{"formula": "pristine TiN(100) against an amorphous SiO2 surface carrying 4.1 OH groups per nm²", "case": "initial uptake of MoCl5 after the inhibitor trimethoxy(phenyl)silane (100 Pa; a full layer wherever it stays), precursor pressure at the surface 10 Pa", "xc": "transition-state theory on r²SCAN+rVV10 (no better than guessing on published processes)", "remark": "this method missed its lab check on sticking probabilities; first steps on ideal surfaces, not a film's selectivity; one patch of a glass that a learned potential made; the slab has a lower form; this approach missed its lab check on selectivity", "log10 of the uptake rate on TiN(100) over that on SiO2 (250 °C)": 1.0, "log10 of the uptake rate on TiN(100) over that on SiO2 (400 °C)": 1.8, "log10 of the uptake rate on TiN(100) over that on SiO2 (550 °C)": 2.2}